First-principles data

Task: estimate the GGA-PBEsol result for Ta4Ti3W in #123.
Answer: formation energy 0.06 eV/atom

Task: estimate the HISS result for Cr2N in P42/mnm.
Answer: density of states within about 0.2 eV of the Fermi level 0.480 states/eV per atom

Task: estimate the LDA result for Co4Zn3Sn in #139.
Answer: calculated band gap 0.00 eV

Q: What does PET-OMat-S (machine-learned potential) give for PdIn5 in #123?
A: The lowest optical phonon at the zone centre (negative if imaginary) is 51.87 cm⁻¹.

Q: What does optB88-vdW give for NbP2 (niobium diphosphide) in #12?
A: The volume is 16.4 Å³/atom.

Task: estimate the r²SCAN+rVV10 result for Pd12AuPb3 in P4/mmm (remark: doubtful: it includes the strain energy of another functional's geometry).
Answer: formation energy -0.24 eV/atom

Q: What does rVV10 give for C2H5NO2 in #1 (at 4 gigapascals)?
A: The enthalpy relative to the P31 structure is -1.99 meV/atom.

Q: What does GGA-PBEsol give for MgHfPd2 in #65?
A: The volume is 16.9 Å³/atom.

Q: What does GGA-PBEsol give for Ti4Ru2Fe4Ir2Zn3Ga in #42 (at 4 gigapascals)?
A: The density of states within about 0.4 eV of the Fermi level is 0.903 states/eV per atom, the spin polarisation near the Fermi level is -55.43 % and the largest spin moment on one atom is 1.333 μB.

Q: What does HSE give for Ce3Pt4Ge2Si2 in Immm (at 3 GPa) (remark: doubtful: the cells may be in different spin or electronic states, so their differences needn't come from the stated change)?
A: The magnetic moment is 0.26 μB/atom.

Task: estimate the HSE12s result for Os4O5 in #63.
Answer: calculated band gap 0.00 eV

Task: estimate the HISS result for Nb5W2 in #166.
Answer: density of states within about 0.2 eV of the Fermi level 0.824 states/eV per atom